Calculated properties

crystal	space group	case	functional	result
stishovite (silica)	P4$_{2}$/mnm	(100) facet, 4.2-Å-thick slab	PBE	average nearest-neighbor distance 1.704 Å; slab thickness d between the centres of the outermost atoms 3.890 Å; minimum atomic pair distance r$_{min}$ 1.698 Å
Ni$_{2}$Cu$_{5}$(11-20)	R-3m	3.8-Å-thick slab	PBE	average nearest-neighbor distance 2.428 Å; slab thickness d between the centres of the outermost atoms 2.454 Å; minimum atomic pair distance r$_{min}$ 2.266 Å
ordered Ge$_{0.5}$Si$_{0.5}$O$_{2}$(110)	C222$_{1}$	5.0-Å-thick slab	PBEsol	average nearest-neighbor distance 1.661 Å; slab thickness d between the centres of the outermost atoms 2.349 Å; minimum atomic pair distance r$_{min}$ 1.627 Å
MgZn$_{2}$S$_{2}$Se(11-20)	P3m1	3.9-Å-thick slab	PBEsol	average nearest-neighbor distance 2.278 Å; slab thickness d between the centres of the outermost atoms 2.402 Å; minimum atomic pair distance r$_{min}$ 2.223 Å
SnGeH	-	2D slab, H → F in the outermost H layer	PBE	average nearest-neighbor distance 2.134 Å; thickness between the outermost atoms 9.525 Å; nearest-neighbour distance from a substitution site to the rest of the slab 1.762 Å
niobium(110)	Im-3m	14.0-Å-thick slab	PBE	average nearest-neighbor distance 2.802 Å; slab thickness d between the centres of the outermost atoms 11.49 Å; minimum atomic pair distance r$_{min}$ 2.778 Å
Cu2Sb-type manganese aluminum germanide(100)	-	5.8-Å-thick slab	PBEsol	average nearest-neighbor distance 2.487 Å; slab thickness d between the centres of the outermost atoms 4.164 Å; minimum atomic pair distance r$_{min}$ 2.440 Å
GeSiC(11-20)	P3m1	8.3-Å-thick slab	PBEsol	average nearest-neighbor distance 1.967 Å; slab thickness d between the centres of the outermost atoms 8.275 Å; minimum atomic pair distance r$_{min}$ 1.805 Å
Li$_{3}$Zn$_{2}$SbO$_{6}$(010)	C2/m	4.5-Å-thick slab	LDA	average nearest-neighbor distance 1.926 Å; slab thickness d between the centres of the outermost atoms 2.783 Å; minimum atomic pair distance r$_{min}$ 1.903 Å
rock-salt tin monoselenide(110)	Fm-3m	18.9-Å-thick slab	PBEsol	average nearest-neighbor distance 2.865 Å; slab thickness d between the centres of the outermost atoms 16.62 Å; minimum atomic pair distance r$_{min}$ 2.804 Å
Fe4Ni	C2/m	(100) surface, 5.8 Å film	PBE	average nearest-neighbor distance 2.411 Å; slab thickness d between the centres of the outermost atoms 4.556 Å; minimum atomic pair distance r$_{min}$ 2.373 Å
TiNiSi$_{2}$(100)	Pmn2$_{1}$	7.6-Å-thick slab	PBE	average nearest-neighbor distance 2.403 Å; slab thickness d between the centres of the outermost atoms 5.983 Å; minimum atomic pair distance r$_{min}$ 2.317 Å
PtIn$_{2}$(111)	Fm-3m	11.2-Å-thick slab	PBE	average nearest-neighbor distance 2.783 Å; slab thickness d between the centres of the outermost atoms 9.172 Å; minimum atomic pair distance r$_{min}$ 2.780 Å
AgAl(11-20)	P-6m2	4.4-Å-thick slab	PBEsol	average nearest-neighbor distance 2.625 Å; slab thickness d between the centres of the outermost atoms 2.879 Å; minimum atomic pair distance r$_{min}$ 2.620 Å
rock-salt lutetium bismuthide(001)	-	15.5-Å-thick slab	PBE	average nearest-neighbor distance 3.063 Å; slab thickness d between the centres of the outermost atoms 12.79 Å; minimum atomic pair distance r$_{min}$ 2.995 Å
Hf$_{4}$SeS$_{3}$Te$_{4}$	P3m1	2D slab, layer count 2	PBE+D3(BJ)	average nearest-neighbor distance 2.659 Å; thickness between the outermost atoms 9.748 Å; mean layer spacing 6.316 Å
HfSiC$_{2}$(11-20)	R3m	9.8-Å-thick slab	PBEsol	average nearest-neighbor distance 1.931 Å; slab thickness d between the centres of the outermost atoms 8.586 Å; minimum atomic pair distance r$_{min}$ 1.816 Å
GaAlPSb(11-20)	R3m	4.1-Å-thick slab	PBEsol	average nearest-neighbor distance 2.401 Å; slab thickness d between the centres of the outermost atoms 3.141 Å; minimum atomic pair distance r$_{min}$ 2.287 Å
RbBSe$_{3}$(010)	P2$_{1}$/c	18.4-Å-thick slab	PBEsol	average nearest-neighbor distance 2.328 Å; slab thickness d between the centres of the outermost atoms 16.47 Å; minimum atomic pair distance r$_{min}$ 2.037 Å
ordered Zr$_{0.5}$Ti$_{0.5}$O$_{2}$(001)	P2/c	10.2-Å-thick slab	PBEsol	average nearest-neighbor distance 1.931 Å; slab thickness d between the centres of the outermost atoms 8.630 Å; minimum atomic pair distance r$_{min}$ 1.801 Å
Cu3Au-type PdCu$_{3}$(111)	-	8.6-Å-thick slab	PBE	average nearest-neighbor distance 2.597 Å; slab thickness d between the centres of the outermost atoms 6.452 Å; minimum atomic pair distance r$_{min}$ 2.582 Å
La2GaAl2As	Imm2	(010) surface, 8.7 Å film	PBEsol	average nearest-neighbor distance 2.682 Å; slab thickness d between the centres of the outermost atoms 7.016 Å; minimum atomic pair distance r$_{min}$ 2.447 Å
AgPb(110)	Pm-3m	12.9-Å-thick slab	PBE	average nearest-neighbor distance 3.101 Å; slab thickness d between the centres of the outermost atoms 10.54 Å; minimum atomic pair distance r$_{min}$ 3.071 Å
Cd$_{3}$SSe$_{2}$(001)	Immm	17.7-Å-thick slab	r2SCAN	average nearest-neighbor distance 2.735 Å; slab thickness d between the centres of the outermost atoms 16.03 Å; minimum atomic pair distance r$_{min}$ 2.591 Å